{"compound": "α-cristobalite SiO₂(101) surface with 4.9 single silanol groups per nm²", "system": "O atom (in C2H7HfO3; bonded to C and Hf; accepting an H bond from O; one of 2 alike) of the adsorbed product of the step O-Hf(OMe)3* + H2O → O-Hf(OH)(OMe)2* + MeOH (earlier: Hf(OMe)4 monomer binds at O-H and loses OMe as MeOH), θ = 0.61 nm⁻²", "method": "HSE06 ΔSCF on r2SCAN+rVV10 geometries", "remark": "not checked against measurements; the product may have lower forms", "core-level O 1s binding-energy shift (relative to O bonded to C and Hf in gaseous Hf(OMe)4) [eV]": 0.29}